Within r²SCAN molecular dynamics, a struck Si lattice atom in Si in Fd-3m (single 20.6 eV recoil along [0.72 1 0.27] in a 144-atom cell at 0 K, 4-fold Si coordination, launched 24° from the vector to a bonded neighbour, initial line of flight passing 1.0 Å from the Si atom 2.1 Å ahead) is found to have a recoil atom displacement after 37.39 fs of 2.44 Å, a recoil atom displacement after 54.74 fs of 2.82 Å and a recoil atom displacement after 85.55 fs of 2.80 Å.

Within RPBE//rev-vdW-DF2, the reaction RuH* → Ru* + H* on Ru(0001) is found to have an E<sub>TS</sub> − E<sub>IS</sub>, with the adsorbed reactant as initial state of 0.16 eV.

the gas-phase reaction ZrCl3(OPh) → ZrCl3 + OPh was studied in a collision-limit estimate on r²SCAN-D4//PBE0-D3(BJ) (remark: not checked against measurements), where its log10 of an upper bound on the high-pressure rate constant in s⁻¹ at 200 °C equals -25.6, its log10 of an upper bound on the high-pressure rate constant in s⁻¹ at 300 °C equals -17.9 and its log10 of an upper bound on the high-pressure rate constant in s⁻¹ at 400 °C equals -12.5.

Within DFT (r2SCAN), the point defect Br<sub>i</sub> in monoclinic HfO<sub>2</sub> (in the lowest-energy configuration along its migration path) (remark: a rival form or path lies close; not checked against measurements) is found to have a lowest principal value of the defect elastic dipole, q = +1, Fermi energy at the valence-band maximum (expansion positive) of 10.7 eV, an intermediate principal value of the elastic dipole tensor (positive = expansive) for charge state +1, Fermi level at the VBM of 22.1 eV and a most positive principal value of the elastic dipole tensor for charge state +1, Fermi level pinned at the VBM (positive for an expansive defect) of 39.9 eV.

Within PBE0-D3(BJ), gaseous MoH6 is found to have a permanent dipole moment of 1.74 D, an energy of the highest occupied molecular orbital of -8.24 eV, a computed ΔE<sub>HOMO</sub>-LUMO of 5.92 eV, a ZPVE of 117.4 kJ/mol, a standard entropy S° at 298 K of 243 J/(mol K) and a strongest IR band position (harmonic) of 1939 cm^-1.

1,3-dimethylimidazol-2-ylidene adsorbed on bare θ-TaN(0001), ending in Ta (coverage 1.12 per nm², intact) was studied in rev-vdW-DF2 (remark: the surface is metastable, as it has a lower form), where its shortest N(adsorbate)-Ta(surface) bond length equals 2.10 Å.

Within DFT (r2SCAN), an O atom (neighbours Zn at 1.90 Å (which has 5 O), Zn at 2.00 Å (4 O), In at 2.13 Å (5 O); 2.42 Å from the defect) at an O vacancy holding one H (charge -1; as H on metal; the missing O was bonded to 2 Ga and 1 Zn; nearest metals Zn at 1.4 Å, Ga at 1.4 Å, Ga at 2.0 Å, Zn at 3.4 Å and Zn at 3.7 Å) in amorphous InGaZnO4 (cooled at 3 K/ps) (remark: not checked against measurements; a learned potential made the glass; it may ionize in a larger cell; metals trap two of the electrons, and in HSE06 such forms are almost never as stable as charge +1; without the cell's charged background, about 0.2 eV higher per unit of positive charge; with the core hole its sign may differ) is found to have a ΔE<sub>B</sub>(O 1s, initial state) with respect to the pristine-film O average of -0.90 eV and an O 1s BE shift (initial state only, same atom, defective minus pristine) of -0.55 eV.

The reaction O-H* + O-GaMe2* → (O)2GaMe* + CH4 (later ligand exchange; following O-H* + GaMe3 → O-GaMe2* + CH4; the grafted Ga is bonded to one O and one OH of the surface) on hydroxylated (0001) surface of wurtzite-type ZnO, bearing 5.6 bridging OH groups per square nanometre (1.08 nm² supercell) was studied in ωB97M-V//r²SCAN+rVV10 (remark: r2SCAN+rVV10 missed its lab check on barriers; may be largely strain; the polar slab has an unscreened field), where its activation energy from an intermediate equals 1.29 eV and its reverse barrier height with respect to an intermediate equals 1.01 eV.

H atom adsorbed on Mo(110) at an I precoverage of 6.2 nm⁻² (supercell area of 1.12 nm²) was studied in rev-vdW-DF2, where its net charge of the adsorbed species by Bader analysis equals -0.42 e, its work-function difference between the surface with and without the adsorbate equals 0.00 eV and its maximum harmonic vibrational wavenumber of the adsorbate equals 1195 cm^-1.

the PtAl<sub>2</sub>(100) surface in Fm-3m (fluorite-type structure, 17.7 Å slab, relaxed in the 1×1 cell, cut between atomic planes 1.47 Å apart, with Pt outermost on one side and Al on the other, on the side cut with Al outermost, for the outermost Al atom) was studied in DFT (r2SCAN), where its out-of-plane displacement Δz from the bulk site (positive outward) equals -0.08 Å, its in-plane displacement from the bulk position equals 0.00 Å, its partial charge from Bader analysis equals 1.28 e and its shortest aluminum-platinum distance equals 2.451 Å.

Ge-alloyed polar Pca2₁ Hf<sub>0.5</sub>Zr<sub>0.5</sub>O<sub>2</sub> with Ge on 6.25% of cation sites ((001) thin film, in-plane biaxial strain -1%, one Hf<sub>15</sub>Zr<sub>15</sub>Ge<sub>2</sub>O<sub>64</sub> quasirandom supercell, homogeneous ferroelectric switching along the polar/spacer layer-exchange path) was studied in DFT-PBEsol (remark: the same calculation in r2SCAN+rVV10 missed its lab check; real films switch at far lower fields), where its intrinsic switching field from the maximum slope of the energy path, forward equals 10.2 MV/cm and its intrinsic switching field from the maximum slope of the energy path, backward equals 9.8 MV/cm.

the reaction Ti(Cp)* → Ti(cyclo[CCHCHCHCH])* + H* on Al-terminated γ-TiAl(110) was studied in RPBE//rev-vdW-DF2, where its E<sub>TS</sub> − E<sub>IS</sub>, with the adsorbed reactant as initial state equals 2.06 eV.

Within optB88-vdW//rev-vdW-DF2, the reaction SiH3SiH2* → SiH3* + SiH2* on Co/Si-terminated CoSi(100) (remark: the same calculation in rev-vdW-DF2 missed its lab check; the saddle has no imaginary mode on a rigid slab) is found to have an E<sub>TS</sub> − E<sub>IS</sub>, with the adsorbed reactant as initial state of 0.35 eV.

Within PBE0-D3(BJ), the gas-phase reaction ReCp(CO)2(py) → ReCp(CO)2 + pyridine (py: pyridine) (remark: not checked against measurements) is found to have a DH_298 (bond dissociation enthalpy) of 188.8 kJ/mol and an entropy of reaction, ΔS<sub>rxn</sub> (T = 298 K, P = 1 bar) of 168 J/(mol K).

an unsupported 2-cation-layer Hf<sub>0.5</sub>Zr<sub>0.5</sub>O<sub>2</sub> (111) slab cleaved from the monoclinic P21/c phase (Hf planes alternating with Zr planes, no capping or adsorbates) was studied in r²SCAN+rVV10 (remark: not checked against measurements), where its mean cation–O bond length for 2-coordinate O at the surface equals 2.00 Å, its mean Bader charge of 2-coordinate oxygen at the surface equals -1.27 e, its mean cation–O bond length for 3-coordinate O at the surface equals 2.14 Å, its mean Bader charge of 3-coordinate oxygen at the surface equals -1.33 e, its mean cation–O bond length for 4-coordinate O at the surface equals 2.21 Å and its mean Bader charge of 4-coordinate oxygen at the surface equals -1.33 e.

Within PBEsol at r²SCAN's lattice, a nearest-neighbor O<sub>C</sub>–O<sub>i</sub> pair in 4H-SiC (4H polytype, charge 0, C1 but nearly Cs symmetry, local vibrational mode: the highest of 3, an asymmetric Si-O-Si stretch) is found to have a harmonic wavenumber of 1100 cm^-1.

the gas-phase dissociative electron attachment e⁻ + SiMe2(OMe) → SiMe2 + OCH3⁻ was studied in r²SCAN-D4//ωB97X-D3(BJ) (remark: not checked against measurements), where its E<sub>th</sub> (thermochemical, 0 K) equals 2.46 eV.

LaPd<sub>3</sub>S<sub>4</sub> in Pm-3n (cell and coordinates from the r²SCAN meta-GGA) was studied in HSE06 + Boltzmann transport with a constant relaxation time (remark: the same calculation in r2SCAN missed its lab check on Hall coefficients for a constant mean free path; the mean Hall coefficient's sign depends on the scattering that is assumed), where its ordinary low-field Hall coefficient R<sub>H</sub> at 295 K (negative for electrons) equals -4.77 ×10⁻¹⁰ m³/C.

Within r²SCAN+rVV10 + harmonic transition-state theory on rescaled r²SCAN geometries and vibrations, F<sub>i</sub> diffusion in TiSi<sub>2</sub> in Cmcm (along [001], the fastest diffusion direction, p(HF) = p(H<sub>2</sub>) = 1 bar, assuming a dilute solution and no compound formation) (remark: not checked against measurements) is found to have a log₁₀ of the permeability Φ (atoms m⁻¹ s⁻¹) at 100 °C of -29.8, a log₁₀ of the permeability Φ (atoms m⁻¹ s⁻¹) at 400 °C of -8.7 and a log₁₀ of the permeability Φ (atoms m⁻¹ s⁻¹) at 800 °C of 1.1.

Within r²SCAN+rVV10, an Al atom (bonded to O and 2 C, and to O of the surface) of intact adsorbed AlMe2(OiPr) on a-SiO<sub>2</sub> (4.1 OH/nm²) (adsorption density 0.69 nm⁻²) (remark: one small patch, and a learned potential made the glass; the surface is metastable, as it has a lower form; at best metastable, as a reacted form is lower) is found to have a bond distance R(Al–O) of 1.89 Å, a bond distance R(Al–C) of 1.95 Å, an Al(adsorbate)-O(surface) bond distance of 1.82 Å and a vertical distance above the highest heavy atom of the adsorbate-free surface of 0.7 Å.

Within r²SCAN on r²SCAN+rVV10 geometries, a Hf atom (in ClHf; bonded to Cl, and to 3 O of the surface) of the adsorbed product of the step O-H* + (O)2HfCl2* → (O)3HfCl* + HCl (earlier: HfCl4 binds at O-H and loses Cl as HCl, then the grafted group loses Cl as HCl to another O-H) on hydroxylated α-Al<sub>2</sub>O<sub>3</sub>(0001) termination with 15.3 μ-OH/nm² (adsorption density 0.73 nm⁻²) (remark: the product may have lower forms) is found to have a Hf Bader charge (ground state) of 2.49 e, a q<sub>Bader</sub>(Hf) with the core hole (hole charge included) of 2.63 e and a screening electrons gained by the adsorbate with the core hole (Bader count, which overstates charge transfer) of 0.65.

Randomly distributed P_Si substitutional defects in NiSi in Pnma (24% of Si sites, equivalent to 12.0 per 100 total lattice sites) was studied in DFT-PBEsol, where its root mean square deviation (RMSD) of atomic positions from the lattice sites equals 0.05 Å and its largest principal strain against the perfect crystal at equal volume (in any cell, uncertain by up to 2 points) equals 1.2 %.

Within DFT (r2SCAN), an O atom (neighbours Zn at 1.90 Å (which has 4 O), Zn at 1.91 Å (4 O), Zn at 1.98 Å (4 O)) in amorphous InGaZnO_x (In/Ga/Zn molar ratio 5/1/6) (non-defective cell, melt-quench realization 3) (remark: not checked against measurements; a learned potential made the glass) is found to have a ΔE<sub>B</sub>(O 1s, initial state) with respect to the pristine-film O average of 0.18 eV.

Br atom elimination from ZrOBr<sub>2</sub> upon gas-phase electron capture to leave the ZrOBr⁻ anion was studied in B2GP-PLYP-D3(BJ)//ωB97X-D3(BJ) (remark: not checked against measurements), where its E<sub>th</sub> (thermochemical, 0 K) equals 2.97 eV.